First-principles data

According to PBEsol on HSE06 geometries, the B-vacancy pair (B_Si–V_N) in β-N4Si3 (net charge -1, electron spin 1/2, host N site with 3 bonds to Si averaging 1.73 Å, symmetry close to Cs) (remark: this charge is never the stable one) has a net spin on all the B atoms of 0.01 electrons, a net spin on all the N atoms of 0.30 electrons and a net spin on all the Si atoms of 0.69 electrons.
At the DD-PBE0 on HSE06 geometries level, B on Si's site next to a vacancy of O in Si2N2O [Cmc21] (charge 0, spin 1/2, about C1 symmetry) shows a net spin on all the B atoms of 0.02 electrons, a net spin on all the N atoms of 0.27 electrons, a net spin on all the O atoms of 0.03 electrons and a net spin on all the Si atoms of 0.69 electrons.
At the r²SCAN on HSE06 geometries level, the B-O pair (B_Si–O_C) in 4H-CSi [P63mc] (4H, charge state 0, S = 1/2, hexagonal C and quasi-cubic Si sites, approximately Cs symmetry) shows a net spin on all the B atoms of 0.29 electrons, a net spin on all the C atoms of 0.19 electrons, a net spin on all the O atoms of 0.03 electrons and a net spin on all the Si atoms of 0.49 electrons.
According to r²SCAN on HSE06 geometries, the B-Fe pair (B_Si–Fe_i) in Si (defect charge 0, electron spin 3/2, point symmetry close to C_3v) has a net spin on all the B atoms of 0.04 electrons, a net spin on all the Fe atoms of 2.52 electrons and a net spin on all the Si atoms of 0.44 electrons.
According to PBEsol on HSE06 geometries, the B-vacancy pair (B_Si–V_Si) in zinc-blende Si0.5Ge0.5 (chemically ordered alloy, spin-1 defect in charge state -1 with nearly Cs symmetry) has a net spin on all the B atoms of 0.01 electrons, a net spin on all the Ge atoms of 1.22 electrons and a net spin on all the Si atoms of 0.77 electrons.
According to DD-PBE0 on HSE06 geometries, O at the N position (O_N) in c-BN (charge state 0, total spin 1/2, approximate point group Td (-43m)) (remark: this charge is never the stable one; may not be the lowest state of this charge; not fully relaxed; the cell is far too small for this state) has a net spin on all the B atoms of 0.75 electrons, a net spin on all the N atoms of 0.23 electrons and a net spin on all the O atoms of 0.02 electrons.
According to r²SCAN on HSE06 geometries, B on C's site next to a vacancy of C in C [Fd-3m] (charge -1, spin 1, about C3v symmetry) has a net spin on all the B atoms of -0.09 electrons and a net spin on all the C atoms of 2.09 electrons.